Formula  Case  Theory  Remark  Result
low-cristobalite SiO2(101) carrying 4.9 single (Q³) SiOH groups per 100 Å²  reaction O-Ta(NMe2)4* + NH2 → O-Ta(NMe2)3(NMeCH2)* + NH3 (hydrogen abstraction by a radical; following O-H* + Ta(NMe2)5 → O-Ta(NMe2)4* + HNMe2; the grafted Ta is bonded to one O of the surface), 1.63 nm² surface cell  HSE06-D3(BJ)//r2SCAN+rVV10  not checked against measurements; depends by tenths of an eV on whether the radical is hydrogen-bonded; depends on whether the radical takes a hydrogen bond  E_a (from the adsorbed state) 0.04 eV; E(TS) − E(separated reactants) -0.04 eV; back-reaction barrier from the surface-bound products 1.04 eV; largest energy rise from any state to any later state along the reaction coordinate, including product desorption 0.11 eV
NH2/NH-terminated β-Si3N4(0001) (6.0 NH2/nm², 6.0 NH/nm²)  etch step (*N)2(*NH)SiF + HF(g) → (*N)2SiF2···*NH2 (HF adding across the Si-N back bond (to *NH); biaxially strained by +4%), 1.62 nm² supercell  HSE06-D3(BJ)//r2SCAN+rVV10 with a ωB97M-V cluster correction  r2SCAN+rVV10 missed its lab check on barriers; a higher saddle may lie on the way  energy barrier from the adsorbed reactants to the transition state 1.37 eV
fluorinated α-Al2O3(0001), with 15.3 F per nm²  ligand transfer F* + Al(CH3)3 → CH3* + AlF(CH3)2, which hands CH3 to a top Al atom (originally bonded to 3 O and 3 F; already with 1 CH3 in place of as many F), 1.37 nm² cell  HSE06-D3(BJ)//r2SCAN+rVV10  r2SCAN+rVV10 missed its lab check on barriers; a surface atom is also pulled from its site; other bonds change too  intrinsic activation energy (relative to the adsorbed reactant) 2.18 eV; energy of the TS referenced to the separated reactants 1.65 eV; energy barrier of the back reaction from the adsorbed products 1.34 eV
hydroxylated anatase TiO2(001), with 4.7 terminal OH per nm²  reaction O-Ti(NMe2)3* + O3 → O-Ti(NMe2)2(NMeCH2-OOOH)* (oxidant's insertion; following O-H* + Ti(NMe2)4 → O-Ti(NMe2)3* + HNMe2; the grafted Ti is bonded to one O of the surface), 1.28 nm² cell  RPBE//r2SCAN+rVV10  not checked against measurements; an electron probably moves on adsorption; one determinant describes ozone poorly; the starting surface has a lower form; the surface has already gained unpaired spins  ΔE‡ (largest minimum-to-saddle-point energy rise) 0.10 eV; E_a,overall (largest energy increase from any state to a later one) 0.48 eV
(01-12) InF3 surface  ligand transfer F* + SiBr4 → Br* + SiFBr3, which hands Br to a top In atom (originally bonded to 6 F), surface unit cell of 1.17 nm²  rev-vdW-DF2//r2SCAN+rVV10  r2SCAN+rVV10 missed its lab check on barriers  intrinsic activation energy (relative to the adsorbed reactant) 0.28 eV; energy of the TS referenced to the separated reactants -0.09 eV; energy barrier of the back reaction from the adsorbed products 1.03 eV
(0001) LaF3 surface  ligand transfer F* + CCl4 → Cl* + CFCl3, which hands Cl to a top La atom (originally bonded to 9 F), surface unit cell of 1.33 nm²  rev-vdW-DF2//r2SCAN+rVV10  r2SCAN+rVV10 missed its lab check on barriers; a lower path may exist; other bonds change too  intrinsic activation energy (relative to the adsorbed reactant) 1.60 eV; energy of the TS referenced to the separated reactants 1.16 eV; energy barrier of the back reaction from the adsorbed products 1.78 eV; maximum energy climb along the path through desorption, from any state to a later one 1.60 eV
otherwise adsorbate-free AlAs(110)  reaction AsH3(g) + Cl* → AsH2* + HCl(g) (exchange with a surface group; the molecule's H atom bonds to the surface group's Cl atom, and the rest of the molecule stays on the surface) at a surface Al atom, a neighbouring As is H-terminated, 1.36 nm² supercell  HSE06-D3(BJ)//r2SCAN+rVV10  not checked against measurements; the barrier may be largely the molecule's release from another site; the saddle may be that of another motion  E_a (from the adsorbed state) 1.89 eV; E(TS) − E(separated reactants) 0.65 eV; back-reaction barrier from the surface-bound products 0.09 eV; largest energy rise from any state to any later state along the reaction coordinate, including product desorption 2.40 eV
H-covered Ge(111) with one adatom bound to each topmost Ge  etch step (*Ge)Ge(OH)3 + H2O(g) → *GeH + Ge(OH)4(g) (H2O breaking the last Ge-Ge back bond; once the site has reacted with 2 H2O), 1.25 nm² supercell  RPBE//r2SCAN+rVV10  r2SCAN+rVV10 missed its lab check on barriers  energy barrier from the adsorbed reactants to the transition state 1.51 eV; ΔE‡ measured from the separated reactants 1.32 eV
clean (10-10) face of AlN  reaction NH3(g) → NH2* + H* (dissociative adsorption; NH2 goes to the Al atom and H to the N atom) at two top atoms that face each other across a trough (bare Al and bare N), surface cell area 1.23 nm²  rev-vdW-DF2//r2SCAN+rVV10  r2SCAN+rVV10 missed its lab check on barriers  activation barrier from the adsorbed state 0.14 eV; apparent barrier referenced to separated reactants -1.68 eV; activation energy of the reverse reaction 0.25 eV
H/Si(110) surface, H-covered everywhere but the reaction site  reaction SiH3Cl(g) → SiH3* + Cl* (dissociative adsorption) at two top atoms that face each other across a trough (bare Si and bare Si), surface cell area 1.25 nm²  RPBE//r2SCAN+rVV10  r2SCAN+rVV10 missed its lab check on barriers  activation barrier from the adsorbed state 0.59 eV; apparent barrier referenced to separated reactants 0.74 eV; activation energy of the reverse reaction 2.37 eV; E_a,overall (largest energy increase from any state to a later one) 0.74 eV
hydroxylated rutile SnO2(110), with 4.7 terminal OH and 4.7 bridging OH per nm²  reaction O-SnCl3* + H2O → O-SnCl2(OH)* + HCl (co-reactant's ligand exchange; following O-H* + SnCl4 → O-SnCl3* + HCl; the grafted Sn is bonded to one O and one OH of the surface), 1.29 nm² cell  r2SCAN+rVV10  this method missed its lab check on barriers; sensitive to the slab's thickness  activation barrier from the adsorbed state 1.08 eV; apparent barrier referenced to separated reactants 0.28 eV; reverse barrier height with respect to the products in their adsorbed state 0.17 eV; overall barrier height, largest energy difference between any state and a later, higher one, counting desorption 1.31 eV
hydroxylated hexagonal La2O3(0001) (10.0 OH nm⁻²)  reaction OH* + N2H4 → NHNH2* + H2O (surface group's replacement), surface cell area 1.20 nm²  r2SCAN+rVV10  not checked against measurements; the barrier may be largely the molecule's release from another site; the saddle may be that of another motion  activation barrier from the adsorbed state 1.14 eV; apparent barrier referenced to separated reactants 0.27 eV; reverse barrier height with respect to the products in their adsorbed state 0.09 eV; overall barrier height, largest energy difference between any state and a later, higher one, counting desorption 1.64 eV
Co(0001) surface, no adsorbates or surface termination groups  reaction TaCl5 → TaCl4* + Cl* (dissociative adsorption), surface cell area 0.84 nm²  r2SCAN+rVV10  this method missed its lab check on barriers  activation barrier from the adsorbed state 0.03 eV; apparent barrier referenced to separated reactants -3.00 eV; activation energy of the reverse reaction 0.33 eV
amorphous Y2Si2O7  reaction Y-O + NH3 → Y-NH2 + H-O of one molecule with one Y-O bond, at the bond with the lowest transition state found  rev-vdW-DF2 on r2SCAN+rVV10 geometries  barely checked against measurements; a learned potential made the glass; probably about 0.2 eV too low, to judge by coupled cluster on molecules; the search is unsure in glasses with a metal; the attacked bond doesn't fully break  E_act with respect to the molecule's most favorable state next to the bond 0.75 eV
(100) LiF surface  ligand transfer F* + SiH2Cl2 → Cl* + SiH2FCl, which hands Cl to a top Li atom (originally bonded to 5 F), surface unit cell of 1.18 nm²  rev-vdW-DF2//r2SCAN+rVV10  r2SCAN+rVV10 missed its lab check on barriers; a higher saddle may lie on the way; a lower path may exist; the saddle may be that of another motion  intrinsic activation energy (relative to the adsorbed reactant) 1.05 eV; energy of the TS referenced to the separated reactants 0.80 eV; energy barrier of the back reaction from the adsorbed products 1.17 eV; maximum energy climb along the path through desorption, from any state to a later one 1.05 eV
(110) ZnF2 surface  ligand transfer F* + AlCl(CH3)2 → Cl* + AlF(CH3)2, which hands Cl to a top Zn atom (originally bonded to 5 F; already with 1 Cl in place of as many F), surface unit cell of 1.65 nm²  ωB97M-V//r2SCAN+rVV10  r2SCAN+rVV10 missed its lab check on barriers; a higher saddle may lie on the way; a lower path may exist; other bonds change too  activation barrier from the start of the path 0.35 eV; energy of the TS referenced to the separated reactants -1.74 eV; energy barrier of the back reaction from the adsorbed products 0.03 eV
hydroxylated bixbyite In2O3(111), with 3.4 bridging OH per nm²  reaction O-H* + ZrCp(NMe2)3 → O-Zr(C5H5)(NMe2)2* + HNMe2 (first ligand exchange), 1.78 nm² cell  rev-vdW-DF2//r2SCAN+rVV10  r2SCAN+rVV10 missed its lab check on barriers; a barrierless path may exist  activation barrier from the adsorbed state 0.01 eV; apparent barrier referenced to separated reactants -1.20 eV; reverse barrier height with respect to the products in their adsorbed state 0.23 eV
clean InAs(110)  reaction NH3(g) → NH2* + H* (dissociative adsorption; NH2 goes to the In atom and H to the As atom) at two bonded surface atoms (bare In and bare As), 1.57 nm² cell  rev-vdW-DF2//r2SCAN+rVV10  r2SCAN+rVV10 missed its lab check on barriers  activation barrier from the adsorbed state 2.02 eV; apparent barrier referenced to separated reactants 1.03 eV; activation energy of the reverse reaction 0.41 eV
hydroxylated wurtzite ZnO(0001) with 5.6×10¹⁴ cm⁻² bridging OH groups  reaction O-SnMe(NMe2)2* + H2O → O-SnMe(NMe2)(OH)* + HNMe2 (co-reactant's ligand exchange; following O-H* + SnMe(NMe2)3 → O-SnMe(NMe2)2* + HNMe2; the grafted Sn is bonded to one O and one OH of the surface), surface cell area 1.08 nm²  HSE06-D3(BJ)//r2SCAN+rVV10  r2SCAN+rVV10 missed its lab check on barriers; a barrierless path may exist; a higher saddle may lie on the way; the polar slab has an unscreened field; the reference surface relaxed to a lower form; the surface rearranged as it relaxed  transition-state energy relative to an intermediate 1.23 eV; apparent barrier referenced to separated reactants -0.49 eV; reverse activation energy from an intermediate 0.82 eV
4H-SiC(0001) with a single hydrogen atom chemisorbed on each first-layer Si atom  etch step (*C)3Si• + CH2F2(g) → (*C)3SiF + CH2F(g) (the dangling bond taking F from CH2F2), 0.98 nm² supercell  RPBE//r2SCAN+rVV10  r2SCAN+rVV10 missed its lab check on barriers; on the hexagonally stacked one of this polytype's two terraces; semilocal DFT tends to lower or remove radicals' barriers  energy barrier from the adsorbed reactants to the transition state 0.85 eV; ΔE‡ measured from the separated reactants 0.90 eV; energy barrier for the back reaction from the adsorbed product complex 2.02 eV; overall activation barrier including desorption (largest uphill energy difference from any state to a later one) 0.90 eV
H:Si(001)-2×1  reaction GeH3SiH3(g) + H* → SiH3* + GeH4(g) (exchange with a surface group; the molecule's Si atom gives one of its own H atoms to the leaving group, and takes the surface's) at a surface Ge atom next to Si, 2.36 nm² surface cell  HSE06-D3(BJ)//r2SCAN+rVV10 with a ωB97M-V cluster correction  not checked against measurements  E_a (from the adsorbed state) 2.14 eV; E(TS) − E(separated reactants) 1.63 eV; back-reaction barrier from the surface-bound products 2.18 eV; largest energy rise from any state to any later state along the reaction coordinate, including product desorption 2.14 eV
GeSe2 glass  reaction Se-Se + CH3OH → Se-OCH3 + H-Se of one molecule with one Se-Se bond, single bond picked as typical, 2.34 Å, attacked Se with Se/Ge neighbour counts 1/1, leaving Se with Se/Ge counts 1/1, angle 98° to the bond  PBE0-D3(BJ) on r2SCAN+rVV10 geometries  barely checked against measurements; a learned potential made the glass; other bonds change too; probably about 0.2 eV too low, to judge by coupled cluster on molecules  E_act with respect to the molecule's most favorable state next to the bond 2.39 eV
amorphous Si2N2O with 1.7 NH2, 3.4 OH and 3.4 NH per nm²  etch step (*N)(*O)2SiF + HF(g) + NH3(g) → (*N)(*O)SiF2 + *OH + NH3(g) (HF breaking the Si-O back bond, with NH3 as the proton's relay), at the Si that starts bonded to F at 1.59, O at 1.62, O at 1.62 and N at 1.70 Å, whose 1.62 Å bond breaks, 1.18 nm² cell  r2SCAN+rVV10  this method missed its lab check on barriers; a higher saddle may lie on the way; a proton is already shared or passed in the adsorbed state; its edge-sharing tetrahedra may be unusually reactive; one patch of a glass that a learned potential made; one site of one small amorphous model; the saddle covers only a later part of the step; the surface is metastable, as it has a lower form  energy barrier from the adsorbed reactants to the transition state 0.67 eV; overall activation barrier including desorption (largest uphill energy difference from any state to a later one) 1.25 eV
β-ZrF4 (-111) facet  ligand transfer F* + HCOOH → HCOO* + HF, which hands HCOO to a top Zr atom (originally bonded to 6 F), surface unit cell of 1.80 nm²  RPBE//r2SCAN+rVV10  r2SCAN+rVV10 missed its lab check on barriers; the barrier may be largely the molecule's release from another site; the saddle may be that of another motion  intrinsic activation energy (relative to the adsorbed reactant) 1.04 eV; energy of the TS referenced to the separated reactants 0.84 eV; energy barrier of the back reaction from the adsorbed products -0.06 eV